First-principles data

r2SCAN on HSE06 geometries gives a sulfur-for-oxygen substitution in rutile SnO2 (space group P4_2/mnm, No. 136) (charge +1, spin 1/2, about C2v symmetry, nucleus: Sn with 5 O at 1.91 to 2.08 Å and 1 S at 2.36 Å, 2.36 Å from the atom with the most spin) (remark: this charge is never the stable one; the isotropic part lacks core polarization) an isotropic ¹¹⁹Sn hyperfine coupling constant A_iso of 103 MHz and an anisotropic ¹¹⁹Sn hyperfine coupling constant b (A∥ = a + 2b) of 3.83 MHz.

r2SCAN on HSE06 geometries predicts that Sn on Hf's site next to W on Hf's site in monoclinic HfO2 (space group P21/c) (charge -1, spin 1/2, about C1 symmetry, nucleus: Sn with 6 O at 2.06 to 2.39 Å, part of the defect, 3.43 Å from the atom with the most spin) (remark: this charge is never the stable one; may be spin-contaminated; the isotropic part lacks core polarization) has an isotropic ¹¹⁹Sn hyperfine coupling constant A_iso of 22815 MHz and an anisotropic ¹¹⁹Sn hyperfine coupling constant b (A∥ = a + 2b) of 79.2 MHz.